## InGaZnO4 quenched into the amorphous state at 270 K ps⁻¹, O atom (bonded to 1 In, 1 Ga and 1 Zn; to 2 In, 1 Ga and 1 Zn without the defect; 2.32 Å from the defect) at interstitial H (charge -1; as a hydroxyl; nearest metals Zn at 2.5 Å, In at 2.5 Å, In at 2.7 Å, Zn at 2.7 Å and Zn at 2.8 Å)
DFT (r2SCAN) results
remark: such values missed their lab check; a learned potential made the glass; the structure isn't a minimum in HSE06; it may ionize in a larger cell; metals trap two of the electrons, and in HSE06 such forms are almost never as stable as charge +1; includes a lasting rearrangement of the glass
¹⁷O quadrupolar coupling constant C_Q: 3.69 MHz
quadrupole asymmetry parameter η: 0.39